compound	space group	case	method	defect formation energy [eV]
TiS3	P21/m	neutral S vacancy defect (Vac_S), μ_S at the S-rich limit	r²SCAN+rVV10	0.38
orthorhombic MnCoSi	Pnma	neutral Co vacancy, Co-rich	r2SCAN	1.81
Bi3Sb	R3m	neutral Bi vacancy defect (Vac_Bi), μ_Bi at the Bi-rich limit	r2SCAN	1.44
CdZn2O3	Cmc21	neutral Zn vacancy defect (Vac_Zn), μ_Zn at the Zn-rich limit	r²SCAN+rVV10	6.28
HfVIr	Cmcm	neutral V vacancy, V-rich	r2SCAN	2.49
UHf4C5	R-3m	neutral C vacancy defect (Vac_C), μ_C at the C-rich limit	r2SCAN	1.51
CsPrHgTe3	Cmcm	neutral Hg vacancy, Hg-rich	r²SCAN+rVV10	1.78
LaCuSbO	P4/nmm	neutral O vacancy defect (Vac_O), μ_O at the O-rich limit	r2SCAN	4.98
Na2ZnSe2	Ibam	neutral Se vacancy, Se-rich	r²SCAN+rVV10	3.24
gurimite (Ba3V2O8)	-	neutral O vacancy defect (Va_O), μ_O at the O-rich limit	r²SCAN+rVV10	5.63
Ba2P2TeO9	P-1	neutral Ba vacancy defect (Vac_Ba), μ_Ba at the Ba-rich limit	r2SCAN	9.88
BiInO2	P63/mmc	neutral Bi vacancy defect (Vac_Bi), μ_Bi at the Bi-rich limit	r²SCAN+rVV10	0.61
Sr2MgGe2O7 melilite	-	neutral O vacancy defect (Vac_O), μ_O at the O-rich limit	HSE06	3.54
AgGa2AsSe2	I-4m2	neutral Se vacancy defect (Vac_Se), μ_Se at the Se-rich limit	r²SCANh	2.51
CdIn4P4S	R3m	neutral S vacancy, S-rich	r²SCAN+rVV10	2.95
HfNbC2	R-3m	neutral C vacancy defect (Vac_C), μ_C at the C-rich limit	r2SCAN	0.84
CaAgGe	C2/m	neutral Ca vacancy defect (Vac_Ca), μ_Ca at the Ca-rich limit	r2SCAN	2.88
perovskite HoGaO3	-	neutral O vacancy defect (Vac_O), μ_O at the O-rich limit	r2SCAN	5.94
Ir2MnGa	Fm-3m	neutral Mn vacancy defect (Vac_Mn), μ_Mn at the Mn-rich limit	r2SCAN	1.93
V2SiO5	Fddd	neutral vanadium vacancy defect (Va_V), μ_V at the V-rich limit	r²SCAN+U	4.98
K2CdTe2	Ibam	neutral Cd vacancy defect (Vac_Cd), μ_Cd at the Cd-rich limit	r²SCAN+rVV10	2.44
CdZnS2	P-4m2	neutral Zn vacancy, Zn-rich	r²SCAN+rVV10	4.60
RbIrS2	R-3m	neutral Ir vacancy defect (Vac_Ir), μ_Ir at the Ir-rich limit	r2SCAN	3.28
Ca3N2	Ia-3	neutral N vacancy defect (Vac_N), μ_N at the N-rich limit	r2SCAN	2.62